Computed values

We ran optB88-vdW//rev-vdW-DF2 on CH3OH on Ru(10-15) in the presence of preadsorbed EtCp (1.8 ligands/nm²) (1.69 nm² surface supercell) (remark: the same calculation in rev-vdW-DF2 missed its lab check on clean surfaces; the clean surface's cell may differ in width) and found that its change in adsorption energy relative to the clean surface (positive = weaker binding) is 0.24 eV.
We ran r2SCAN+rVV10//rev-vdW-DF2 on Al(C2H5)3* on acac-precovered Al3Sc(111) (mixed Al–Sc termination, 2.5 acac ligands/nm²) (2.03 nm² cell, acac: acetylacetonate) (remark: the same calculation in rev-vdW-DF2 missed its lab check on clean surfaces; the clean surface's cell may differ in width) and found that its change in adsorption energy relative to the clean surface (positive = weaker binding) is 0.16 eV.
We ran RPBE//rev-vdW-DF2 on TiBr4/C54-TiSi2(111) (Si termination, H precoverage 17.6 nm⁻²) (1.36 nm² surface supercell) (remark: the same calculation in rev-vdW-DF2 missed its lab check on clean surfaces; the surface itself rearranges; an adsorbed state may be short-lived; the layer has a lower arrangement that the search missed; the search may have missed a lower arrangement of the layer; may include a further rebuilding of the surface; it binds differently on the clean surface) and found that its change in adsorption energy relative to the clean surface (positive = weaker binding) is -0.08 eV.
We ran RPBE//rev-vdW-DF2 on Ir(MeCp)(cod) adsorbed on Ir(211) precovered with 5.5 H per nm² (1.82 nm² cell, cod: 1,5-cyclooctadiene) (remark: the same calculation in rev-vdW-DF2 missed its lab check on clean surfaces; an adsorbate's ring lies on the surface, and has nearly left its metal; it binds differently on the clean surface) and found that its change in adsorption energy relative to the clean surface (positive = weaker binding) is 1.28 eV.
We ran RPBE//rev-vdW-DF2 on HCOO on Rh(111) with 1.3 hfac nm⁻² preadsorbed (1.57 nm² cell, hfac: hexafluoroacetylacetonate) (remark: the same calculation in rev-vdW-DF2 missed its lab check on clean surfaces; the clean surface's cell may differ in width) and found that its change in adsorption energy relative to the clean surface (positive = weaker binding) is 0.06 eV.
We ran r2SCAN+rVV10//rev-vdW-DF2 on MoO2I2 on C2H5-precovered Mo(110) (3.6 C2H5/nm²) (1.12 nm² surface supercell) (remark: the same calculation in rev-vdW-DF2 missed its lab check on clean surfaces; it may split as it lands) and found that its change in adsorption energy relative to the clean surface (positive = weaker binding) is 1.32 eV.
When SiH2Cl2 adsorbed on Ru/Si-terminated CsCl-type RuSi(110) precovered with 16.5 Ru per nm² (0.97 nm² cell) is calculated with rev-vdW-DF2 (remark: this method missed its lab check on clean surfaces; the program warned about an electronic state; an adsorbed state may be short-lived; it may split as it lands; it binds differently on the clean surface), the change in adsorption energy relative to the clean surface (positive = weaker binding) is 0.92 eV.
When SiHCl3 adsorbed on Si-terminated NbSi2(10-12) precovered with 6.5 Br per nm² (1.53 nm² surface supercell) is calculated with rev-vdW-DF2 (remark: this method missed its lab check on clean surfaces; the surface itself rearranges; an adsorbed state may be short-lived), the change in adsorption energy relative to the clean surface (positive = weaker binding) is 0.06 eV.
We ran optB88-vdW//rev-vdW-DF2 on AlCl3 adsorbed on Al-terminated θ-CuAl2(001) precovered with 1.1 iPr-amd per nm² (1.83 nm² cell, iPr-amd: N,N'-diisopropylacetamidinate) (remark: the same calculation in rev-vdW-DF2 missed its lab check on clean surfaces; the clean surface's cell may differ in width) and found that its change in adsorption energy relative to the clean surface (positive = weaker binding) is -0.23 eV.
We ran optB88-vdW//rev-vdW-DF2 on Al(CH3)2Cl adsorbed on Al/Co-terminated CoAl(110) precovered with 3.3 CH2CHCH2 per nm² (0.91 nm² cell) (remark: the same calculation in rev-vdW-DF2 missed its lab check on clean surfaces; an adsorbed state may be short-lived; it may split as it lands) and found that its change in adsorption energy relative to the clean surface (positive = weaker binding) is 0.08 eV.
When SiH3SiH2SiH2 on CO-covered, Si-terminated Mo3Si(110) (CO coverage 3.0 nm⁻²) (1.35 nm² surface supercell) is calculated with r2SCAN+rVV10//rev-vdW-DF2 (remark: the same calculation in rev-vdW-DF2 missed its lab check on clean surfaces; an adsorbate has partly split), the change in adsorption energy relative to the clean surface (positive = weaker binding) is 0.07 eV.
We ran RPBE//rev-vdW-DF2 on Ni(iPr-amd)2 adsorbed on Ni/Si-terminated NiSi(111) precovered with 7.8 Ni per nm² (1.54 nm² cell, iPr-amd: N,N'-diisopropylacetamidinate) (remark: the same calculation in rev-vdW-DF2 missed its lab check on clean surfaces; the surface itself rearranges; close to its periodic image, so may depend on the cell's size; it binds differently on the clean surface) and found that its change in adsorption energy relative to the clean surface (positive = weaker binding) is -0.42 eV.
We ran r2SCAN+rVV10//rev-vdW-DF2 on SiH3SiH2 adsorbed on the Co/Si-terminated (100) surface of CoSi precovered with 1.3 iPr-amd per nm² (1.56 nm² cell, iPr-amd: N,N'-diisopropylacetamidinate) (remark: the same calculation in rev-vdW-DF2 missed its lab check on clean surfaces; the slab's lower magnetic state isn't used; the clean surface's cell may differ in width) and found that its change in adsorption energy relative to the clean surface (positive = weaker binding) is -0.10 eV.
When CH3 adsorbed on Al-terminated RuAl(100) precovered with 1.9 chd per nm² (1.61 nm² cell, chd: 1,3-cyclohexadiene) is calculated with rev-vdW-DF2 (remark: this method missed its lab check on clean surfaces; the clean surface's cell may differ in width), the change in adsorption energy relative to the clean surface (positive = weaker binding) is -0.03 eV.
We ran rev-vdW-DF2 on SiH3SiHSiH3 on Si-terminated tetragonal MoSi2(112) with 1.8 C6H6 nm⁻² preadsorbed (1.65 nm² surface supercell) (remark: this method missed its lab check on clean surfaces; the clean surface's cell may differ in width) and found that its change in adsorption energy relative to the clean surface (positive = weaker binding) is 0.13 eV.